{"compound": "Ge5S2SeTe2(010) surface", "space_group": "Cm", "system": "7.9 Å slab", "method": "MS-PBEl", "theoretical smallest valence-to-conduction band gap at the same k-point [eV]": 0.679}
{"compound": "SrSnS2", "space_group": "Pmn2_1", "method": "WC", "E_f [eV atom⁻¹]": -1.45}